crystal; case; method; remark; result
silanol-terminated SiO2 (α-cristobalite, (101) face) with 4.9 single ≡Si–OH sites per nm²; "F atom (in F4HW; bonded to W; accepting an H bond from O; one of 4 alike) of the adsorbed product of the step O-WF5* + Si2H6 → O-WHF4* + SiH2(SiH3)F (earlier: WF6 binds at O-H and loses F as HF), areal coverage of 0.61 per square nanometer"; PBEsol ΔSCF on r2SCAN+rVV10 geometries; "its lab check passed, but had no case like this; the product may have lower forms; less sure, as electrons probably drifted into a level that the hole pulls down"; binding energy Eb of the fluorine 1s level with respect to the vacuum level of the surface without adsorbates (calibrated to one measured line) 690.95 eV
OH-terminated amorphous Al2O3 (7.2 OH nm⁻²); "F atom (in a molecule with no bond to the surface; bonded to S; F-S 1.57 Å) of intact adsorbed SF4, areal coverage of 0.90 per square nanometer"; PBEsol ΔSCF on r2SCAN+rVV10 geometries; "its lab check passed, but had no case like this; one small patch, and a learned potential made the glass; the surface is metastable, as it has a lower form; partly dissociated, with a bond stretched by over 18%; at best metastable, as a reacted form is lower; less sure, as electrons probably drifted into a level that the hole pulls down"; binding energy Eb of the fluorine 1s level with respect to the vacuum level of the surface without adsorbates (calibrated to one measured line) 693.79 eV
(2×1)-reconstructed Si(100) surface with each dimer atom capped by one F; "surface F atom (bonded to In of the adsorbate; 1.1 Å below the adsorbate-free surface's top heavy atom) beside reacted InMe3 (split into C2H6FIn (with F from the slab, with no bond to the surface) and CH3 (on Si)), areal coverage of 0.85 per square nanometer"; PBEsol ΔSCF on r2SCAN+rVV10 geometries; "its lab check passed, but had no case like this; other products may be lower"; binding energy Eb of the fluorine 1s level with respect to the vacuum level of the surface without adsorbates (calibrated to one measured line) 689.34 eV
hydroxylated (-111) face of monoclinic-phase HfO2 bearing 2.3 terminal and 2.3 bridging OH groups per square nanometer; "F atom (bonded to C; one of 2 alike) of intact adsorbed CHF3, areal coverage of 0.76 per square nanometer"; HSE06 ΔSCF on r2SCAN+rVV10 geometries; its lab check passed, but had no case like this; binding energy Eb of the fluorine 1s level with respect to the vacuum level of the surface without adsorbates (calibrated to one measured line) 693.73 eV
bare Ru(0001) surface; "F atom (in C2H6FSi; bonded to Si, and to Ru of the surface) of reacted SiMe3F (split into C2H6FSi (on Ru) and CH3 (on Ru)), areal coverage of 0.99 per square nanometer"; RPBE ΔSCF on r2SCAN+rVV10 geometries; "its lab check passed, but had no case like this; other products may be lower"; binding energy of the F 1s photoemission line (zero at the Fermi level, calibrated using one measured line) 685.09 eV